Computed values

F6 Ge1 Li1 Rb1 in P312; PBEsol; stiffness matrix element C33 45.23 GPa; stiffness matrix element C44 14.05 GPa; Voigt-Reuss-Hill Poisson ratio ν_VRH 0.293; speed of sound (longitudinal, polycrystalline) 3.724 km s⁻¹; v_t (polycrystal) 2.014 km s⁻¹; θ_D from the mean sound velocity 268.0 K
ordered Ba0.5Ca0.5Y2 in P4/mmm; r²SCAN; stiffness matrix element C33 30.41 GPa; stiffness matrix element C44 10.81 GPa; Voigt-Reuss-Hill Poisson ratio ν_VRH 0.347; speed of sound (longitudinal, polycrystalline) 3.050 km s⁻¹; v_t (polycrystal) 1.477 km s⁻¹; θ_D from the mean sound velocity 146.6 K
Ba1 K2 O4 Pt1 in I-4m2; PBEsol; stiffness matrix element C33 74.84 GPa; stiffness matrix element C44 13.78 GPa; Voigt-Reuss-Hill Poisson ratio ν_VRH 0.304; speed of sound (longitudinal, polycrystalline) 4.080 km s⁻¹; v_t (polycrystal) 2.166 km s⁻¹; θ_D from the mean sound velocity 280.4 K
InGeO3 in P-31m; LDA; stiffness matrix element C33 147.3 GPa; stiffness matrix element C44 31.52 GPa; Voigt-Reuss-Hill Poisson ratio ν_VRH 0.327; speed of sound (longitudinal, polycrystalline) 5.658 km s⁻¹; v_t (polycrystal) 2.871 km s⁻¹; θ_D from the mean sound velocity 395.5 K
Ni2 Si3 Ta1 in P-4m2; HSE06; stiffness matrix element C33 285.5 GPa; stiffness matrix element C44 43.34 GPa; Voigt-Reuss-Hill Poisson ratio ν_VRH 0.340; speed of sound (longitudinal, polycrystalline) 5.875 km s⁻¹; v_t (polycrystal) 2.891 km s⁻¹; θ_D from the mean sound velocity 400.5 K
BeCd3TeS3 in R3m; GAM; stiffness matrix element C33 85.40 GPa; stiffness matrix element C44 19.77 GPa; Voigt-Reuss-Hill Poisson ratio ν_VRH 0.306; speed of sound (longitudinal, polycrystalline) 4.064 km s⁻¹; v_t (polycrystal) 2.148 km s⁻¹; θ_D from the mean sound velocity 241.6 K
Ca2ZnPtN in P4/mmm; HSE06; stiffness matrix element C33 157.0 GPa; stiffness matrix element C44 45.81 GPa; Voigt-Reuss-Hill Poisson ratio ν_VRH 0.271; speed of sound (longitudinal, polycrystalline) 4.502 km s⁻¹; v_t (polycrystal) 2.525 km s⁻¹; θ_D from the mean sound velocity 316.8 K
Al4 Mg1 Pd5 in P4/mmm; PBEsol; stiffness matrix element C33 167.4 GPa; stiffness matrix element C44 78.12 GPa; Voigt-Reuss-Hill Poisson ratio ν_VRH 0.353; speed of sound (longitudinal, polycrystalline) 5.213 km s⁻¹; v_t (polycrystal) 2.483 km s⁻¹; θ_D from the mean sound velocity 341.6 K
NbW5Ta2 in I4/mmm; PBEsol; stiffness matrix element C33 463.7 GPa; stiffness matrix element C44 102.3 GPa; Voigt-Reuss-Hill Poisson ratio ν_VRH 0.318; speed of sound (longitudinal, polycrystalline) 4.957 km s⁻¹; v_t (polycrystal) 2.562 km s⁻¹; θ_D from the mean sound velocity 337.0 K
Rb3WO3F3 in R3; optB88-vdW; stiffness matrix element C33 43.23 GPa; stiffness matrix element C44 13.09 GPa; Voigt-Reuss-Hill Poisson ratio ν_VRH 0.373; speed of sound (longitudinal, polycrystalline) 3.310 km s⁻¹; v_t (polycrystal) 1.489 km s⁻¹; θ_D from the mean sound velocity 187.4 K
Al3 La1 Pd4 in R-3m; HSE06; stiffness matrix element C33 151.1 GPa; stiffness matrix element C44 39.50 GPa; Voigt-Reuss-Hill Poisson ratio ν_VRH 0.321; speed of sound (longitudinal, polycrystalline) 4.749 km s⁻¹; v_t (polycrystal) 2.436 km s⁻¹; θ_D from the mean sound velocity 311.6 K
C1 Ga1 Hf1 Ti1 in P-3m1; PBEsol; stiffness matrix element C33 266.9 GPa; stiffness matrix element C44 104.7 GPa; Voigt-Reuss-Hill Poisson ratio ν_VRH 0.200; speed of sound (longitudinal, polycrystalline) 5.822 km s⁻¹; v_t (polycrystal) 3.567 km s⁻¹; θ_D from the mean sound velocity 478.7 K
Al3 As1 Bi3 Ga1 in P3m1; PBEsol; stiffness matrix element C33 99.64 GPa; stiffness matrix element C44 19.09 GPa; Voigt-Reuss-Hill Poisson ratio ν_VRH 0.290; speed of sound (longitudinal, polycrystalline) 3.591 km s⁻¹; v_t (polycrystal) 1.952 km s⁻¹; θ_D from the mean sound velocity 209.6 K
Cs1 Mg1 N3 O6 in R3; PBEsol; stiffness matrix element C33 63.58 GPa; stiffness matrix element C44 14.27 GPa; Voigt-Reuss-Hill Poisson ratio ν_VRH 0.283; speed of sound (longitudinal, polycrystalline) 3.958 km s⁻¹; v_t (polycrystal) 2.176 km s⁻¹; θ_D from the mean sound velocity 303.6 K
TiMoCo6 in P4/mmm; PBEsol; stiffness matrix element C33 405.1 GPa; stiffness matrix element C44 195.6 GPa; Voigt-Reuss-Hill Poisson ratio ν_VRH 0.257; speed of sound (longitudinal, polycrystalline) 7.095 km s⁻¹; v_t (polycrystal) 4.059 km s⁻¹; θ_D from the mean sound velocity 603.2 K
As4 Hg2 Pb1 Sn1 in I-42m; HSE06; stiffness matrix element C33 72.79 GPa; stiffness matrix element C44 33.21 GPa; Voigt-Reuss-Hill Poisson ratio ν_VRH 0.304; speed of sound (longitudinal, polycrystalline) 3.407 km s⁻¹; v_t (polycrystal) 1.808 km s⁻¹; θ_D from the mean sound velocity 195.3 K
Hf2 N2 O1 in I4/mmm; PBEsol; stiffness matrix element C33 282.1 GPa; stiffness matrix element C44 21.22 GPa; Voigt-Reuss-Hill Poisson ratio ν_VRH 0.382; speed of sound (longitudinal, polycrystalline) 5.404 km s⁻¹; v_t (polycrystal) 2.363 km s⁻¹; θ_D from the mean sound velocity 308.9 K
C1 Hf1 N2 V2 in I4mm; PBEsol; stiffness matrix element C33 465.0 GPa; stiffness matrix element C44 131.6 GPa; orientationally averaged unscreened plasma frequency 5.420 eV; unscreened plasma energy in the basal plane 6.530 eV; ħω_p,c 1.688 eV; orientation-averaged ρλ product 7.552 10⁻¹⁶ Ω m²
SrPd2SnP in I4mm; HSE06; stiffness matrix element C33 132.2 GPa; stiffness matrix element C44 37.24 GPa; Voigt-Reuss-Hill Poisson ratio ν_VRH 0.326; speed of sound (longitudinal, polycrystalline) 4.303 km s⁻¹; v_t (polycrystal) 2.184 km s⁻¹; θ_D from the mean sound velocity 266.1 K
In2 Mg1 Se4 in P-42m; r²SCAN; stiffness matrix element C33 44.47 GPa; stiffness matrix element C44 23.75 GPa; Voigt-Reuss-Hill Poisson ratio ν_VRH 0.284; speed of sound (longitudinal, polycrystalline) 3.515 km s⁻¹; v_t (polycrystal) 1.930 km s⁻¹; θ_D from the mean sound velocity 209.3 K
Al3 Co1 Si2 Y3 in P-62m; HSE06; stiffness matrix element C33 194.9 GPa; stiffness matrix element C44 109.4 GPa; Voigt-Reuss-Hill Poisson ratio ν_VRH 0.185; speed of sound (longitudinal, polycrystalline) 6.768 km s⁻¹; v_t (polycrystal) 4.208 km s⁻¹; θ_D from the mean sound velocity 520.6 K
TiTaAl in P63/mmc; PBEsol; stiffness matrix element C33 340.1 GPa; stiffness matrix element C44 73.70 GPa; orientationally averaged unscreened plasma frequency 2.912 eV; unscreened plasma energy in the basal plane 2.691 eV; ħω_p,c 3.310 eV; orientation-averaged ρλ product 22.79 10⁻¹⁶ Ω m²
Al1 Ge1 N2 Ti4 in P-6m2; PBEsol; stiffness matrix element C33 312.6 GPa; stiffness matrix element C44 135.8 GPa; Voigt-Reuss-Hill Poisson ratio ν_VRH 0.232; speed of sound (longitudinal, polycrystalline) 7.887 km s⁻¹; v_t (polycrystal) 4.658 km s⁻¹; θ_D from the mean sound velocity 659.2 K
Ca1 Co1 H1 P1 in R-3m; PBEsol; stiffness matrix element C33 160.2 GPa; stiffness matrix element C44 42.28 GPa; Voigt-Reuss-Hill Poisson ratio ν_VRH 0.353; speed of sound (longitudinal, polycrystalline) 5.876 km s⁻¹; v_t (polycrystal) 2.801 km s⁻¹; θ_D from the mean sound velocity 389.0 K